With DFT-PBEsol, we obtain for Zn2GeSi2O8 (space group C2/m, No. 12) a formation energy of -2.08 eV per atom. Calculations on InGa3Se3S (space group Pm) with r2SCAN+D3(BJ) yield a formation energy of -0.69 eV per atom. Calculations on Ag2CuAl2 (space group Imm2, No. 44) with hybrid DFT (HSE06) (remark: doubtful: it includes the strain energy of another functional's geometry) yield a formation energy of -0.06 eV per atom. With DFT-PBEsol, we obtain for ZrTiNbN3 (space group C2/c, No. 15) a formation energy of -1.66 eV per atom. With PET-MAD-S 1.6 (machine-learned potential), we obtain for CsScCdBr6 (space group P312, No. 149) a formation energy of -1.82 eV per atom. Calculations on In2SnGeGa2Te6 (space group Amm2, No. 38) with DFT (LDA) (remark: doubtful: it includes the strain energy of another functional's geometry) yield a formation energy of -0.18 eV per atom. Calculations on Sr8Te3Se3 (space group C2/m, No. 12) with DFT-PBEsol yield a formation energy of -1.57 eV per atom. With OFR2, we obtain for Y3MoO6 (space group R-3, No. 148) (remark: doubtful: it includes the strain energy of another functional's geometry) a formation energy of -3.03 eV per atom. With r2SCAN+SOC, we obtain for YAlSi (space group I4_1md, No. 109) (remark: doubtful: it includes the strain energy of another functional's geometry) a formation energy of -0.68 eV per atom. With DFT-PBEsol, we obtain for Mg3Be3NiO8 (space group C2/m) a formation energy of -2.11 eV per atom. With PET-OMAD-S+D3(BJ) (machine-learned potential), we obtain for a sheet of W2Se3Te (space group P2/m) (1 layer) a formation energy of -0.25 eV per atom. With hybrid DFT (HSE06), we obtain for Sr3Ga3Si2SbO14 (space group P321, No. 150) a formation energy of -2.56 eV per atom. With MS-PBEl, we obtain for In6NSbP2As2 (space group Cm) (remark: doubtful: it includes the strain energy of another functional's geometry) a formation energy of -0.02 eV per atom. With rev-vdW-DF2, we obtain for Os2O2Br3Cl (space group C2, No. 5) a formation energy of -0.71 eV per atom. With r2SCAN+D4, we obtain for Cd3HgS3Se (space group Cm, No. 8) (remark: doubtful: it includes the strain energy of another functional's geometry) a formation energy of -0.68 eV per atom. With DFT-PBEsol, we obtain for Ba3Al2GeSi (space group Imm2, No. 44) a formation energy of -0.45 eV per atom. With PET-MAD-S 1.6 (machine-learned potential), we obtain for Sr2LaTe3 (space group P-3m1, No. 164) a formation energy of -1.96 eV per atom. Calculations on Zr4GaSi (space group P4/mcc) with r2SCAN+SOC (remark: doubtful: it includes the strain energy of another functional's geometry) yield a formation energy of -0.69 eV per atom. With r2SCAN+D3(BJ)-ATM, we obtain for K2SrCd2O4 (space group C2/m, No. 12) a formation energy of -1.70 eV per atom. Calculations on RbKCdSn (space group Amm2, No. 38) with SOGGA yield a formation energy of -0.16 eV per atom. Calculations on InAl5Se5S (space group Cm, No. 8) with DFT (LDA) (remark: doubtful: it includes the strain energy of another functional's geometry) yield a formation energy of -0.68 eV per atom. Calculations on a 2D sheet of Re2STe3 (space group P-1, No. 2) (1-layer slab) with r2SCAN+D3(BJ) yield a formation energy of -0.20 eV per atom. Calculations on Y3NiZn2Al3 (space group P-62m, No. 189) with DFT (r2SCAN) yield a formation energy of -0.59 eV per atom. With AM05, we obtain for Sn6Te4Se (space group C2, No. 5) (remark: doubtful: it includes the strain energy of another functional's geometry) a formation energy of -0.17 eV per atom.